DFT results

the gas-phase ligand exchange RuOF4 + CH3CH(CH3)OH → RuO(CH3CH(CH3)O)F3 + HF was studied in ωB97M-V//ωB97X-D3(BJ) (remark: this method missed its lab check on activation energies), where its enthalpy of the singlet transition state relative to the separated reactants at 298 K equals -16.3 kJ/mol.
A Zn atom (bonded to 4 O at 1.96 to 2.11 Å) in a-In–Ga–Zn–O with cation ratio In:Ga:Zn = 3:1:1 (defect-free, melt-quenched sample 7) was studied in HSE06 on r²SCAN geometries (remark: such values missed their lab check; a learned potential made the glass), where its electric quadrupole interaction constant C_Q(⁶⁷Zn) equals 23.1 MHz.
Within rev-vdW-DF2, (CH3)2NNH2 adsorbed on Ru(0001) precovered with 1.3 PhEt per nm² (1.59 nm² cell, PhEt: ethylbenzene) (remark: this method missed its lab check on clean surfaces) is found to have a binding energy to the surface (negative if bound) of -1.43 eV.
Within LAK + Landauer transport, Cu at the Σ9 symmetric tilt GB in fcc Ir with boundary plane (221) and tilt axis [1-10] (substitutional solute on the Ir site, 2.25 atoms nm⁻²) (remark: the same calculation in r2SCAN missed its lab check on pure metals' clean boundaries; may not be converged) is found to have a ΔγGB (specific resistance change from the clean GB) of 0.034 fΩ m², a specific resistance (resistance × area) of 0.708 fΩ m², a mean electron reflectance of 57.7 % and an area-normalized Landauer conductance of 0.8152 ×10¹⁵ S/m².